Computed values

## YOBr (P4/nmm), on the lattice of LaOBr
GW (G0W0 from r2SCAN) results
calculated minimum direct energy gap: 5.838 eV

## HfZr2Ru3 (P4/mmm), under uniaxial strain of -4.5% in the [001] direction, other dimensions fixed
r2SCAN+rVV10 results
electronic DOS in a window of about ±0.2 eV centered on the Fermi energy: 0.268 states/eV per atom

## YTiB4 (Immm)
mBEEF results
electronic DOS in a window of about ±0.2 eV centered on the Fermi energy: 0.236 states/eV per atom

## caesium sulfide (Fm-3m)
GGA-PBEsol results
minimum optical phonon frequency ω_min at the Γ point (imaginary modes negative): 63.68 cm⁻¹
average lattice thermal conductivity at room temperature: 1.504 W/m-K
isotropic average of the lattice thermal conductivity tensor at room temperature in the absence of isotopic disorder: 1.504 W/m-K